First-principles data

HSEsol gives the (001) surface of NiWO4 [P2/c] (7.3 Å film) (remark: not the ground state) a VBM depth below vacuum of 7.9 eV.
GGA-PBE predicts that ZrBe5 [R32] has an atomic volume of 12 Å³/atom.
GGA-PBE gives the (010) surface of AlBN2 [Cm] (8.2 Å film) a mean nearest-neighbor separation of 1.571 Å, a film thickness measured between the outermost atomic centers of 7.032 Å and a minimum distance between any two atoms of 1.441 Å.
GGA-PBE gives Ba$_{2}$MnSb$_{4}$Ti [I$\bar{4}$m2, tetragonal] (remark: doubtful) a calculated VBM–CBM gap of 0.0 eV.
PBE+D3(BJ) gives an atomically thin sheet of SeTeZr [P3m1, trigonal] (5 ML) a density of states N(E) averaged over approximately E$_{F}$ ± 0.2 eV of 0.256 states/eV per atom.
MACE-MPA-0+D3(BJ) (machine-learned potential) predicts that an atomically thin sheet of antimony trisulfide (Sb$_{2}$S$_{3}$) [Pnma, orthorhombic] (2 ML) has an energy of cleavage of 0.5 J m-2.
MACE-MPA-0 (machine-learned potential) predicts that Au$_{4}$In$_{4}$SbSn$_{3}$ [Pm, monoclinic] has an atomic volume of 26 Å³/atom.
LDA predicts that an atomically thin sheet of boron arsenide (BAs) [Fmm2, orthorhombic] (4 ML) has an E$_{vac}$ − E$_{CBM}$ of 4.5 eV.
r²SCAN predicts that the (100) GePd$_{2}$Si surface [Pmn2$_{1}$, orthorhombic] (slab thickness = 6.9 Å) has a density of states N(E) averaged over approximately E$_{F}$ ± 0.2 eV of 0.335 states/eV per atom.
GGA-PBEsol gives In$_{2}$N$_{5}$Sc$_{3}$ [I4/mmm, tetragonal] a C33 of 332.7 GPa, a C44 of 139.2 GPa, a Poisson's ratio (Voigt–Reuss–Hill average) of 0.232, a longitudinal sound velocity v$_{l}$ (polycrystalline) of 7.775 km/s, a transverse acoustic velocity v$_{T}$ in polycrystalline form of 4.594 km/s and a Debye temperature from elastic constants of 666.3 K.
LDA gives As replacing Pb in PbSiSn$_{2}$ [P2$_{1}$/m, monoclinic] (substituted fraction x = 1/8) a density of states N(E) averaged over approximately E$_{F}$ ± 0.4 eV of 0.150 states/eV per atom.
GGA-PBEsol predicts that Cu replacing Mg (site 1 of 2) in GeMg$_{2}$O$_{6}$Ti [R3, rhombohedral] (substituted fraction x = 1/8) has a total magnetization of the cell of 1 μB and a maximum local spin moment of 0.620 μB.